compound	space group	system	functional	result
HfSiO₄	Cmmm, #65	-	DFT-LDA	computed minimum direct energy gap 1.603 eV
Ir₄Pd(100)	C2/m, #12	film thickness 11.9 Å	r²SCAN	computed band gap 0.00 eV